Crystal & System & Method & Remark & E$_a$ relative to separately adsorbed reactants [eV] \\
\hline
the reaction HI* + F* → HF* + I* on Ru(0001) & - & optB88-vdW//rev-vdW-DF2 & the same calculation in rev-vdW-DF2 missed its lab check; a lower minimum lies just before the saddle; the top lies below the separated reactants or products & -0.14 \\
the reaction MoO2F2* + SiH3* → MoO2F* + SiH3F* on Mo(110) & - & optB88-vdW//rev-vdW-DF2 & the same calculation in rev-vdW-DF2 missed its lab check; only an estimate, as no saddle converged & 0.57 \\
reaction Rh(acac)3* + O* → Rh(acac)2* + CH3C(O)2CHC(CH3)O* on Rh(111) precovered with 5.1 O per nm² & 1.57 nm² cell, acac: acetylacetonate & rev-vdW-DF2 & this method missed its lab check on clean surfaces' barriers; the barrier may be too low, as DFT didn't follow the whole path; DFT didn't follow the whole path & 1.75 \\